Simulation summary

With r²SCAN, we obtain for the Ca-Pd-Zn-Ga compound Ca₂PdZn₃Ga₄ (P4̄m2) a Ca-3d N(EF) per eV per Ca atom of 0.41, a Pd-4d N(EF) per eV per Pd atom of 0.30, a Zn-3d N(EF) per eV per Zn atom of 0.015, a Ga-4s N(EF) per eV per Ga atom of 0.059 and a Ga-4p N(EF) per eV per Ga atom of 0.50.
With r²SCAN, we obtain for the La-Co-Rh-Pt compound La₆CoRh₂Pt (R3) a La-5d N(EF) per eV per La atom of 0.73, a La-4f N(EF) per eV per La atom of 0.080, a Co-3d N(EF) per eV per Co atom of 0.36, a Rh-4d N(EF) per eV per Rh atom of 0.17 and a Pt-5d N(EF) per eV per Pt atom of 0.10.
With r²SCAN, we obtain for CaAuZn11 (C2/m) a Ca-3d N(EF) per eV per Ca atom of 0.81, an Au-5d N(EF) per eV per Au atom of 0.087 and a Zn-3d N(EF) per eV per Zn atom of 0.008.
With r²SCAN, we obtain for the Li-Au compound Li₃Au (Fm3̄m) an Au-5d N(EF) per eV per Au atom of 0.032.